First-principles data

Y3Mg3AlSi2 in P-62m by r2SCAN meta-GGA => density 3.53 g/cm^3, cohesive energy (E_coh) 3.89 eV/atom, Fermi-level density of states 0.57 per eV per atom